compound & symmetry & functional & mean electron mass [electron masses] \\
\hline
AlI2Cl & Cm & r2SCAN+rVV10 & 0.50 \\
C6H7BrO4 & P-1 & r2SCAN+rVV10 & 6.30 \\
MgRbBO3 & P213 & r2SCAN & 0.52 \\
C30H34N8O8 & P-1 & r2SCAN+rVV10 & 22.00 \\